Computed values

Mn2CoH4Cl [I4mm] was studied in r2SCAN+rVV10, where its density equals 3.37 g/cm^3 and its cohesive energy per atom equals 3.03 eV/atom.
Within r2SCAN+rVV10, orthorhombic LiAuSe [No. 63] is found to have a density of 7.21 g/cm^3, an E_compound − E_competing phases of 96 meV atom⁻¹ and a cohesive energy per atom of 3.36 eV/atom.
Within r2SCAN, rhombohedral Mg2CrRuO6 [No. 146] is found to have a density of 4.84 g/cm^3, an E_compound − E_competing phases of 22 meV atom⁻¹ and a cohesive energy per atom of 5.22 eV/atom.
Within PBEsol, MgZr2Ru [P4/mmm] is found to have a density of 6.70 g/cm^3 and an electronic density of states at the Fermi level N(E_F) of 0.53 per eV per atom.
orthorhombic Y3Cu4Sn4 [No. 71] was studied in r2SCAN, where its density equals 7.31 g/cm^3, its E_compound − E_competing phases equals -16 meV atom⁻¹, its cohesive energy per atom equals 4.29 eV/atom and its electronic density of states at the Fermi level N(E_F) equals 0.19 per eV per atom.
Within r2SCAN, NaNiS2 [R3m] is found to have a density of 3.57 g/cm^3, an E_compound − E_competing phases of 49 meV atom⁻¹, a cohesive energy per atom of 3.63 eV/atom and an electronic density of states at the Fermi level N(E_F) of 0.41 per eV per atom.
Within r2SCAN, cubic Ce3Pd3Bi4 [No. 220] is found to have a density of 10.14 g/cm^3, an E_compound − E_competing phases of 33 meV atom⁻¹, a cohesive energy per atom of 4.23 eV/atom and an electronic density of states at the Fermi level N(E_F) of 0.89 per eV per atom.
hexagonal CsZr2AsTe2 [No. 194] (non-spin-polarized) was studied in r2SCAN, where its density equals 6.11 g/cm^3, its cohesive energy per atom equals 4.48 eV/atom and its electronic density of states at the Fermi level N(E_F) equals 0.31 per eV per atom.
Within r2SCAN+U, monoclinic BeFeF5 [No. 15] is found to have a density of 3.17 g/cm^3.
hexagonal Ni3GaSb [No. 187] was studied in r2SCAN, where its density equals 8.81 g/cm^3, its E_compound − E_competing phases equals -11 meV atom⁻¹, its cohesive energy per atom equals 4.18 eV/atom and its electronic density of states at the Fermi level N(E_F) equals 0.46 per eV per atom. Experimentally, Ni3GaSb (ε, hexagonal, P63/mmc) has a density of 8.56 g/cm³ (calculated from lattice parameters, X-ray density).
tetragonal LiRhH [No. 123] was studied in r2SCAN, where its density equals 6.29 g/cm^3 and its electronic density of states at the Fermi level N(E_F) equals 0.548 per eV per atom.
Within PBE, tetragonal BaCu2O4 [No. 88] is found to have a density of 5.67 g/cm^3, an E_compound − E_competing phases of -19 meV atom⁻¹ and a cohesive energy per atom of 4.28 eV/atom.
monoclinic MnScO3 [No. 14] was studied in r2SCAN+U, where its density equals 4.66 g/cm^3. Experimentally, MnScO3 (P63cm) has a density of 4350 kg/m³.
rhombohedral KAlCr2O8 [No. 148] was studied in r2SCAN, where its density equals 3.07 g/cm^3 and its cohesive energy per atom equals 5.06 eV/atom.
hexagonal Sr3MnN3 [No. 176] was studied in r2SCAN, where its density equals 4.49 g/cm^3, its E_compound − E_competing phases equals -35 meV atom⁻¹, its cohesive energy per atom equals 4.17 eV/atom and its electronic density of states at the Fermi level N(E_F) equals 0.46 per eV per atom.
Within r2SCAN, orthorhombic Na2CoOTe [No. 46] is found to have a density of 4.63 g/cm^3, an E_compound − E_competing phases of 144 meV atom⁻¹ and a cohesive energy per atom of 3.41 eV/atom.